At the HISS level, substitutional F on the O site in amorphous In-Zn-O (In:Zn = 2:1) (at the oxygen position bound to indium at 2.09, 2.22 and 2.25 Å and to zinc at 2.47 Å before defect formation) (remark: a learned potential made the glass; not checked against measurements; one site in one model; includes a lasting rearrangement of the glass) shows a ΔE_rxn of O vacancy filling (½F2 reference, charge 0 → +1, EF = EC, negative when favored) of -4.39 eV and a ΔE_rxn of O vacancy filling (½F2 reference, charge +2 → +1, EF = EC, negative when favored) of -3.39 eV. At the r²SCAN+rVV10 level, SiMe3(NHSiMe3) adsorbed on amorphous Al2O3 with 7.2 OH per nm² (coverage 0.45 per nm², intact) (remark: not checked against measurements; one small patch, and a learned potential made the glass; the surface is metastable, as it has a lower form) shows an adsorption energy, negative when adsorption is favourable of -1.08 eV. According to rev-vdW-DF2, C interstitial inside the layer of free-standing monolayer 1T-PtSe2 (remark: the same atoms are lower as another defect; not checked against measurements) has a formation energy when neutral (from graphite) of 3.72 eV. At the optB86b-vdW on r²SCAN geometries level, the point defect V(Si)× in titanium silicon carbide (P6_3/mmc, no. 194) (remark: not checked against measurements) shows a defect formation energy with the Si chemical potential set to bulk Si of 2.30 eV. At the optB88-vdW//rev-vdW-DF2 level, CHNH2 adsorbed on N-terminated ε-TaN(10-11) (remark: the same calculation in rev-vdW-DF2 missed its lab check) shows a formation energy taking CH4(g), NH3(g) and H2(g) as reference states of -0.24 eV. According to HSE06 + a hydrogenic model with r²SCAN's band mass, the point defect Na(i) in indium gallium zinc oxide (R3m, no. 160) (remark: a lower state may be missing; the host's gap may be too narrow; this method missed its lab check) has a charge-state transition level (+/0) referenced to the VBM of 3.03 eV and a charge-state transition level (+/0) under the CBM of 0.03 eV. According to DFT-LDA, polar o-ZrO2 with 18.8% of the cations replaced by Gd and 4.69% of the O sites left vacant as compensation (zero stress, single Zr26Gd6O61 SQS, single domain, axis 1 ∥ long axis, axis 3 ∥ P (fluorite reference)) (remark: not checked against measurements; the polar phase is strongly distorted; a more distorted form of the stress-free polar phase is lower; linear only in small strains; functionals disagree widely) has a piezoelectric tensor component e33 of 0.09 C/m². According to r²SCAN with semicore states, an O atom (bonded to 2 Ga and 1 Zn at 1.81 to 1.98 Å) in amorphous In-Ga-Zn oxide (In:Ga:Zn = 1:2:1) (defect-free, quenched sample 4) (remark: such values missed their lab check; a learned potential made the glass) has a ¹⁷O NMR quadrupolar coupling parameter C_Q of 5.16 MHz.